Calculated properties

compound	space group	case	theory	remark	result	measured
MgGaAlO4	Imma	neutral Mg vacancy, 28-atom cell	DFT (PBEsol)	-	calculated gap between the highest occupied and lowest unoccupied levels 0.049 eV	-
BaNi2PAs	I4mm, No. 107	(100) facet, 7.9 Å thick film	DFT (PBEsol)	-	density of states N(E) averaged over approximately EF ± 0.2 eV 0.836 states/eV per atom	-
PtNi2	Immm, No. 71	(001) facet, 7.7 Å thick film	DFT (PBE)	-	total magnetic moment per atom 0.61 μB/atom	-
ordered BiSbSe0.5Te2S0.5	-	freestanding sheet	r2SCAN+D3(BJ)	doubtful	E_vac − E_VBM 5.68 eV	-
CdHg2Se3	P3m1, No. 156	neutral Hg vacancy (site 1 of 2), simulation box of 24 atoms	r2SCAN meta-GGA	-	mean radial shift ⟨Δr⟩ of the defect's first neighbours (negative if inward) -0.202 Å; largest displacement of a host atom 0.219 Å	-
TiSi2C3	I-4m2, No. 119	neutral C on the Si site, simulation box of 54 atoms	optB88-vdW	-	calculated largest gap near EF 0.875 eV; calculated gap between the highest occupied and lowest unoccupied levels 0.875 eV	-
GaPSe4	I-4, No. 82	(100) facet, 12.0 Å thick film	DFT (PBEsol)	-	electron affinity (EA) 4.58 eV	-
ordered MgAg2Si0.5Ge0.5Te4	C2, No. 5	-	r2SCAN+D3(BJ)	doubtful: it includes the strain energy of another functional's geometry	formation enthalpy -0.30 eV atom⁻¹	-
MgO	-	(001) facet, 8.4 Å thick film	r2SCAN meta-GGA	-	electron affinity (EA) 1.20 eV	MgO (rocksalt, Fm-3m): electron affinity = 0.85 eV (300 K)
Na2InAgH4O4	I-42m, No. 121	-	r2SCAN meta-GGA	-	mh* (harmonic average over directions) 0.264 m_0	-
rock-salt HfC	Fm-3m	neutral Hf vacancy, 32-atom cell, C-rich	r2SCAN meta-GGA	-	E_form 7.24 eV	-
BiSbSeTe2	R3m	sheet, 2 layers	DFT-LDA	-	calculated smallest valence-to-conduction band gap at the same k-point 0.475 eV	-
ordered GeSTe0.5Se0.5	-	freestanding sheet	rSCAN	-	density of states N(E) averaged over approximately EF ± 0.4 eV 0.259 states/eV per atom	-
orthorhombic FeS2	-	(001) facet, 8.5 Å thick film	r2SCAN meta-GGA	doubtful	electron affinity (EA) 4.99 eV	-
Ga3Al2PSb4	Imm2	(100) surface, 6.4 Å film	DFT (PBEsol)	-	vacuum work function 4.67 eV	-
theta-Al2O3	-	(100) facet, 17.2 Å thick film	HSE06@PBE	-	E_vac − E_VBM 8.19 eV	-
Ca2SbCl	P3m1, No. 156	(11-20) facet, 4.6 Å thick film	DFT (PBEsol)	-	average nearest-neighbour interatomic distance 2.788 Å; film thickness (nucleus to nucleus) 2.632 Å; closest atom–atom distance 2.697 Å	-
In2GaAlN4	R3m	(11-20) surface, 5.0 Å film	SCAN	doubtful: it includes the strain energy of another functional's geometry	E_surf 1.67 J m⁻²	-
SnSSe	-	neutral Se on the S site (site 2 of 3) in a sheet, simulation box of 27 atoms	RPBE	doubtful	electron affinity (EA) 5.11 eV	-
Fe2CoNi	I-4m2, No. 119	(100) facet, 5.2 Å thick film	DFT (PBEsol)	-	average nearest-neighbour interatomic distance 2.418 Å; film thickness (nucleus to nucleus) 3.561 Å; closest atom–atom distance 2.393 Å	-
ordered Sb2S1.5Te1.5	Cm, No. 8	freestanding sheet, 1 ML	PET-OMat-S+D3(BJ) (machine-learned potential)	-	cleaving energy 0.40 J m⁻²	-
Ag	-	neutral N at an interstitial site, 27-atom supercell, elemental reference states	r2SCAN meta-GGA	-	E_form 3.36 eV	-
GaB2As3	P3m1, No. 156	-	r2SCAN meta-GGA	-	a 3.587 Å; lattice parameter c 8.920 Å	-
Ta2NbN3	P-62m, No. 189	(10-10) facet, 13.5 Å thick film	DFT (PBEsol)	-	E_surf 3.54 J m⁻²	-